Calculated properties

Formula; Space group; System; Functional; Result
ZnMoF6; P4/mmm; P4/mmm order with 33% unlike pairs; DFT (PBEsol); volume 16.2 Å³ per atom
W2PtAl3; R-3m; -; hybrid DFT (HSE06); volume 14.6 Å³ per atom
C12H16NiO2Se8; P-1; -; rVV10; formation energy -0.03 eV per atom
C6H10Cl4N4Pt; P-1; at 1.5 GPa; HSE06+D3; calculated smallest direct gap 4.008 eV